{"compound": "HfSiC₂", "space_group": "P6₃mc", "system": "Sn at the Si position (site 2 of 2), 1 out of 12", "method": "r²SCAN", "lattice constant a [angstrom]": 3.321, "lattice constant c [angstrom]": 22.25, "average distance from the dopant site to its 4 nearest neighbors [angstrom]": 2.219, "volumetric strain based on volume per atom [%]": 1.669}
{"compound": "MnLiO₂", "space_group": "Fddd", "method": "r²SCAN", "lattice constant a [angstrom]": 7.940, "b [angstrom]": 7.982, "lattice constant c [angstrom]": 9.249}
{"compound": "Nb3Te4", "space_group": "P63/m", "system": "Au substituting for Nb, 8.33% Au", "method": "r²SCAN", "lattice constant a [angstrom]": 10.89, "lattice constant c [angstrom]": 3.749, "average distance from the dopant site to its 8 nearest neighbors [angstrom]": 3.017, "volumetric strain based on volume per atom [%]": 2.189}
{"compound": "Al₃TiSc₄", "space_group": "P4/mmm", "method": "r²SCAN", "lattice constant a [angstrom]": 4.816, "lattice constant c [angstrom]": 6.843}
{"compound": "SnAuMg₂", "space_group": "P4/mmm", "method": "r²SCAN", "lattice constant a [angstrom]": 3.254, "lattice constant c [angstrom]": 7.795}
{"compound": "VHfS₄", "space_group": "P-3m1", "system": "Ti at the vanadium position, 1 out of 6", "method": "r2SCAN+D3(BJ)", "lattice constant a [angstrom]": 3.487, "lattice constant c [angstrom]": 22.87, "average distance from the dopant site to its 6 nearest neighbors [angstrom]": 2.443, "volumetric strain based on volume per atom [%]": 1.174}
{"compound": "CdBaOSe", "space_group": "P6₃mc", "system": "Al at the Cd position, 1 out of 8", "method": "r²SCAN", "lattice constant a [angstrom]": 4.327, "lattice constant c [angstrom]": 12.51, "mean shortest interatomic distance from the doping site [angstrom]": 1.715, "volumetric strain based on volume per atom [%]": -0.377}
{"compound": "Ga₃P₂Sb", "space_group": "Cm", "method": "r²SCAN", "lattice constant a [angstrom]": 14.92, "b [angstrom]": 3.999, "lattice constant c [angstrom]": 9.556, "density ρ [g/cm^3]": 4.758, "average nearest-neighbor distance [angstrom]": 2.407, "angle between the a and c axes of the conventional cell [degrees]": 105.9}
{"compound": "InBiTe₃", "space_group": "P2₁/m", "method": "HSE06+D3", "lattice constant a [angstrom]": 8.700, "b [angstrom]": 4.379, "lattice constant c [angstrom]": 10.99, "density ρ [g/cm^3]": 5.869, "average nearest-neighbor distance [angstrom]": 2.790, "angle between the a and c axes of the conventional cell [degrees]": 107.3}
{"compound": "TlCsBr₄", "space_group": "P2₁2₁2₁", "method": "r²SCAN", "lattice constant a [angstrom]": 7.007, "b [angstrom]": 7.637, "lattice constant c [angstrom]": 17.98}
{"compound": "α′-FeCo", "system": "Sb at the Fe position, 1 out of 16", "method": "GGA-PBEsol", "lattice constant a [angstrom]": 2.820, "average distance from the dopant site to its 8 nearest neighbors [angstrom]": 2.516, "volumetric strain based on volume per atom [%]": 2.014}
{"compound": "Zr8C4O", "space_group": "P-4m2", "system": "Si substituting for C (site 3 of 3), 1 in 8", "method": "r²SCAN", "lattice constant a [angstrom]": 4.697, "lattice constant c [angstrom]": 9.682, "average distance from the dopant site to its 6 nearest neighbors [angstrom]": 2.481, "volumetric strain based on volume per atom [%]": 3.712}
{"compound": "WTa₆C₇", "space_group": "P-1", "method": "r²SCAN", "lattice constant a [angstrom]": 4.441, "b [angstrom]": 5.449, "lattice constant c [angstrom]": 7.039}
{"compound": "YFBr₂", "system": "Te at the Br position in a sheet, 1 out of 18", "method": "HSE", "lattice constant a [angstrom]": 4.138, "b [angstrom]": 4.318, "thickness t measured between outermost atomic centres [angstrom]": 4.264, "average distance from the dopant site to its 2 nearest neighbors [angstrom]": 3.104, "relative change in area per atom [%]": 0.335}
{"compound": "In₇Au₂Sr₃", "space_group": "C2/m", "system": "Sn at the In position (7-fold site), 1 out of 21", "method": "r²SCAN", "lattice constant a [angstrom]": 10.84, "b [angstrom]": 6.225, "lattice constant c [angstrom]": 10.18, "average distance from the dopant site to its 7 nearest neighbors [angstrom]": 3.088, "volumetric strain based on volume per atom [%]": 0.110}
{"compound": "WTaS₂Se₂", "system": "Br at the Se position (next to 1 Ta and 2 W) in a sheet, 1 out of 12", "method": "r²SCAN", "lattice constant a [angstrom]": 3.336, "b [angstrom]": 5.784, "thickness t measured between outermost atomic centres [angstrom]": 3.281, "average distance from the dopant site to its 3 nearest neighbors [angstrom]": 2.639, "relative change in area per atom [%]": -0.023}
{"compound": "MnCaCl₄", "system": "Al at the Mn position in a sheet, 1 out of 6", "method": "r²SCAN", "lattice constant a [angstrom]": 3.869, "b [angstrom]": 6.696, "thickness t measured between outermost atomic centres [angstrom]": 2.933, "average distance from the dopant site to its 6 nearest neighbors [angstrom]": 2.369, "relative change in area per atom [%]": -0.912}
{"compound": "ordered CuIn₀.₅Ga₀.₅SeTe", "space_group": "C2", "system": "As at the Te position, As doping level: 25%", "method": "r²SCAN", "lattice constant a [angstrom]": 8.183, "b [angstrom]": 11.81, "lattice constant c [angstrom]": 5.837, "average distance from the dopant site to its 4 nearest neighbors [angstrom]": 2.428, "volumetric strain based on volume per atom [%]": -3.258}
{"compound": "γ-Ta₂Ba₄O₉", "space_group": "P6₃/m", "system": "Se at the O position (4-fold site), 1 out of 18", "method": "HSE", "lattice constant a [angstrom]": 6.104, "lattice constant c [angstrom]": 16.79, "mean shortest interatomic distance from the doping site [angstrom]": 2.602, "volumetric strain based on volume per atom [%]": 2.989}
{"compound": "ZnSrC₂N₄", "space_group": "P2₁/m", "system": "S at the N position (site 2 of 3), 1 out of 16", "method": "HSE", "lattice constant a [angstrom]": 3.672, "b [angstrom]": 6.502, "lattice constant c [angstrom]": 10.15, "mean shortest interatomic distance from the doping site [angstrom]": 1.691, "volumetric strain based on volume per atom [%]": 2.315}
{"compound": "Cu₃CaO₄", "space_group": "Cmmm", "system": "Sb at the Ca position, 1 out of 4", "method": "r²SCAN", "lattice constant a [angstrom]": 5.446, "b [angstrom]": 10.90, "lattice constant c [angstrom]": 3.333, "average distance from the dopant site to its 8 nearest neighbors [angstrom]": 2.596, "volumetric strain based on volume per atom [%]": 3.014}
{"compound": "Cu₃AgLa₂", "space_group": "Fmmm", "system": "Pd at the Ag position, 1 out of 6", "method": "r²SCAN", "lattice constant a [angstrom]": 7.759, "b [angstrom]": 8.801, "lattice constant c [angstrom]": 15.25, "average distance from the dopant site to its 3 nearest neighbors [angstrom]": 2.606, "volumetric strain based on volume per atom [%]": -0.523}
{"compound": "Sr5TeSe4", "space_group": "I4/mmm", "method": "HSE", "lattice constant a [angstrom]": 4.504, "lattice constant c [angstrom]": 31.77, "density ρ [g/cm^3]": 4.542, "average nearest-neighbor distance [angstrom]": 3.126, "Te–neighbour distance averaged over the 6 closest atoms [angstrom]": 3.224}
{"compound": "In₅Ag₂", "space_group": "I4/mmm", "system": "Ge at the In position (site 2 of 3), 1 out of 25", "method": "r²SCAN", "remark": "doubtful: the k-mesh, or the interpolation on it, may be too coarse", "lattice constant a [angstrom]": 3.170, "lattice constant c [angstrom]": 32.22}